{"compound": "Ta5W2C5", "space_group": "I4/mmm, tetragonal", "system": "(110) face", "method": "r²SCAN", "surface energy σ [J/m²]": 2.08}
{"compound": "MnFeCo2", "space_group": "P4/mmm, tetragonal", "system": "(111) face", "method": "r²SCAN", "surface energy σ [J/m²]": 2.64}
{"compound": "BaGa4O7", "space_group": "P63/m, hexagonal", "system": "(20-21) face", "method": "r²SCAN", "surface energy σ [J/m²]": 1.19}
{"compound": "In4GaAs5", "space_group": "R3m", "system": "(11-23) surface", "method": "r²SCAN", "surface energy σ [J/m²]": 0.70}
{"compound": "Zn2Sn3Ta2O13", "space_group": "P-1, triclinic", "system": "(12-1) face", "method": "r²SCAN", "remark": "perhaps lowered by a distortion", "surface energy σ [J/m²]": 1.20}
{"compound": "Sc2WAl3", "space_group": "P4332, cubic", "system": "(311) face", "method": "r²SCAN", "surface energy σ [J/m²]": 1.59}
{"compound": "RaNbO3", "space_group": "Pm-3m, cubic", "system": "(100) face", "method": "r²SCAN", "surface energy σ [J/m²]": 1.19}
{"compound": "TiV4MnRu2", "space_group": "P4/mmm, tetragonal", "system": "(103) face", "method": "r²SCAN", "surface energy σ [J/m²]": 2.81}
{"compound": "Ti3O2N2", "space_group": "R-3m, rhombohedral", "system": "(0001) face", "method": "r²SCAN", "surface energy σ [J/m²]": 0.04}
{"compound": "Ti3N2S", "space_group": "P63/mmc", "system": "(10-11) surface", "method": "r²SCAN", "surface energy σ [J/m²]": 1.51}
{"compound": "Cu(HSO4)2", "space_group": "P21/c, monoclinic", "system": "(11-2) face", "method": "r²SCAN+U+rVV10", "surface energy σ [J/m²]": 0.30}
{"compound": "AlHf3N5", "space_group": "P-31m", "system": "(11-20) surface", "method": "r²SCAN", "surface energy σ [J/m²]": 1.40}
{"compound": "Li2CuGa4", "space_group": "P4/mmm, tetragonal", "system": "(103) face", "method": "r²SCAN", "surface energy σ [J/m²]": 0.69}
{"compound": "Cu2CdGeTeSe3", "space_group": "Cm", "system": "(001) surface", "method": "r²SCAN+rVV10", "surface energy σ [J/m²]": 0.44}
{"compound": "Ca2Al2O5", "space_group": "Pmna, orthorhombic", "system": "(101) face", "method": "r²SCAN", "remark": "perhaps lowered by a distortion", "surface energy σ [J/m²]": 1.87}
{"compound": "EuGa3Nb12O35F", "space_group": "P1, triclinic", "system": "(001) face", "method": "r²SCAN", "remark": "perhaps lowered by a distortion", "surface energy σ [J/m²]": 0.72}